With r2SCAN meta-GGA, we obtain for Fe substituting for Rh in MgZrRuRh (F-43m) (1 in 8) a near-Fermi-level density of states (DOS, window half-width ≈ 0.4 eV) of 0.521 states/eV per atom, a degree of spin polarisation around E_F of -9.73 % and a max. atomic spin moment m_s of 3.115 Bohr magnetons.
Calculations on a slab model of the (001) surface of Cd4MgO5 (thickness ~9 Å, Ca replacing the outermost Cd atoms) with DFT (PBEsol) yield an average distance from each atom to its closest neighbor of 2.217 angstrom, a vertical distance between the top and bottom atoms of 6.899 angstrom and a distance from a substituted site to the nearest host atom in the film of 2.288 angstrom.
With DFT (PBEsol), we obtain for UIr2Si2 (P4/nmm) (remark: not the ground state) a magnetic moment per atom of 0.21 μ_B/atom.
With DFT (PBEsol), we obtain for nitrogen replacing carbon (next to 1 Si) in SnSi4C3Ge2 (P3m1) (1 of 9 replaced) a near-Fermi-level density of states (DOS, window half-width ≈ 0.4 eV) of 0.236 states/eV per atom.
With mBEEF, we obtain for MgBaO2 (P3121) a calculated largest gap near E_F of 4.130 eV and a calculated gap between the highest occupied and lowest unoccupied levels of 4.130 eV.
Calculations on a slab model of the (11-20) surface of GaZnAg (thickness ~9 Å, Li replacing the outermost Ag atoms) with DFT (PBEsol) yield a near-Fermi-level density of states (DOS, window half-width ≈ 0.2 eV) of 0.326 states/eV per atom.
With DFT (PBEsol), we obtain for a neutral gallium vacancy in AlGaS3 (R32) (40-atom host supercell) a calculated largest gap near E_F of 1.372 eV and a calculated gap between the highest occupied and lowest unoccupied levels of 0.000 eV.
Calculations on Ce4TeSe3Cl4 (I4mm) with SevenNet-l3i5 (machine-learned potential) yield a K_0 of 54 GPa.